1. SnMgO2, sheet, +1% biaxial strain in its plane: HSE06@PBE electron affinity 2.69 eV
2. BiIn$_2$SbTe$_6$, freestanding sheet, +2% uniaxial strain along a shortest lattice vector: DFT-PBE (remark: doubtful) electron affinity 5.12 eV
3. CdBr2, sheet: DFT (LDA) electron affinity 4.22 eV
4. MoSSe, freestanding sheet, -1% biaxial strain in its plane: DFT-PBE (remark: doubtful) electron affinity 3.62 eV
5. Bi$_3$SbTe$_6$, freestanding sheet, +1.6% biaxial strain in its plane: DFT-PBEsol electron affinity 4.66 eV
6. GeBiGaSe$_4$, freestanding sheet, on the lattice of GeBiSbSe4: DFT-PBE electron affinity 5.11 eV
7. BiGe$_2$SbS$_5$, freestanding sheet, +0.75% biaxial strain in its plane: PW91 (remark: doubtful) electron affinity 4.92 eV
8. In$_6$TeSe$_3$S$_2$, freestanding sheet: DFT-PBE (remark: doubtful) electron affinity 4.64 eV
9. LuNbN$_2$Br$_2$, freestanding sheet, on the lattice of ScNbN2Br2: DFT-PBE (remark: doubtful) electron affinity 5.70 eV
10. ZrS$_2$ (zirconium disulfide), freestanding sheet, +0.75% uniaxial strain along a shortest lattice vector: DFT (r2SCAN) electron affinity 5.22 eV
11. Al$_2$BN$_3$, freestanding sheet: PBE+D3 electron affinity 1.61 eV
12. WMoSe$_4$, freestanding sheet: DFT-PBE electron affinity 3.79 eV
13. WMoS4, sheet: DFT (LDA) electron affinity 4.42 eV
14. Sc$_2$Sn$_2$S$_5$, freestanding sheet: DFT (r2SCAN) electron affinity 5.44 eV
15. HfSeTe, sheet: DFT-PBE (remark: doubtful) electron affinity 4.91 eV
16. InSbSeTe$_2$, freestanding sheet: hybrid DFT (HSE06) electron affinity 4.83 eV
17. Zr$_3$Cl$_4$F$_2$, freestanding sheet, +1.5% uniaxial strain in its plane, at right angles to a shortest lattice vector: PW91 electron affinity 2.92 eV
18. InS, sheet: DFT (r2SCAN) electron affinity 4.25 eV
19. HfTiSSe$_3$, freestanding sheet: DFT (r2SCAN) electron affinity 5.44 eV
20. ReVS4, free-standing 2D crystal, uniaxially strained by +4.5% along a shortest lattice vector: DFT (LDA) electron affinity 4.85 eV
21. Ge$_2$SSe, freestanding sheet, +1% biaxial strain in its plane: DFT-PBEsol electron affinity 3.43 eV
22. TlGaTe$_2$ (thallium gallium telluride), freestanding sheet: hybrid DFT (HSE06) (remark: doubtful) electron affinity 4.30 eV
23. GeSSe, freestanding sheet, on the lattice of SnSSe: DFT-PBE (remark: doubtful) electron affinity 6.24 eV
24. ZrPtS$_2$Se$_2$, freestanding sheet, +1.6% biaxial strain in its plane: DFT-PBE (remark: doubtful) electron affinity 5.23 eV